Computed values

HSE06 run on In3GaN3Sb in Pm finished: calculated band gap = 0.00 eV
r2SCAN run on trigonal AlBPSb in P3m1 finished: hole effective mass (harmonic mean over directions) = 0.265 m_0
LDA run on tetragonal ordered W1.5Mo1.5Rh in P-4m2 finished: volume per atom = 14.8 Å³ per atom
LC-ωPBE run on triclinic ScNaGeBr3Cl3 in P1 finished: calculated band gap = 9.05 eV
PBEsol run on AlTi2N MAX phase, +3.38% [0001]/[11-20] shear strain finished: EPC constant λ = 0.273, mean free path le of conduction electrons at 300 K = 8.445 nm
PBEsol run on monoclinic W2TaS4 in C2/m, at the lattice parameters of VW2S4 finished: lowest Γ-point phonon frequency excluding acoustic modes (imaginary reported as negative) = 132.5 1/cm
SCAN run on trigonal TiZrTa2N4 in P3m1 finished: density of electronic states g(E) within roughly 0.2 eV on either side of the Fermi level = 0.335 states/eV per atom
LDA run on cubic Ba3AsCl3 in Pm-3m finished: hole effective mass (harmonic mean over directions) = 0.265 m_0
WC run on hexagonal W3V2C2N3 in P-6m2 finished: calculated band gap = 0.00 eV
SevenNet-0 (machine-learned potential) run on orthorhombic MgRb2O2 in Ibam (remark: without LO-TO splitting) finished: maximum zone-center phonon frequency (no LO-TO splitting) = 505 1/cm
PBEsol run on hexagonal tungsten monosulfide in P-6m2 finished: density of electronic states g(E) within roughly 0.2 eV on either side of the Fermi level = 0.834 states/eV per atom, average Fermi velocity = 5.961 10⁵ m/s, polycrystalline shear modulus in the Voigt-Reuss-Hill approximation = 74.74 GPa, VRH Young's modulus = 203.2 GPa, elastic tensor component C11 = 338.1 GPa, elastic tensor component C12 = 135.7 GPa
PBEsol run on tetragonal TiSrSb in I4/mmm, (110)-plane biaxial strain: +1% finished: calculated band gap = 0.00 eV